First-principles data

| Crystal | Symmetry | Case | Theory | Remark | Maximum zone-center phonon frequency (no LO-TO splitting) [1/cm] |
|---|---|---|---|---|---|
| Na2TaBiO6 | R3 | at 2 GPa | r2SCAN meta-GGA | without LO-TO splitting | 840 |
| TiSi4C5 | R3m, rhombohedral | - | r2SCAN meta-GGA | without LO-TO splitting | 903 |
| Pt2PdGa | P4/mmm | - | HSE06 hybrid DFT | without LO-TO splitting | 226 |
| SrSnS2 | Cm | - | PET-OMAD-S (machine-learned potential) | without LO-TO splitting | 218 |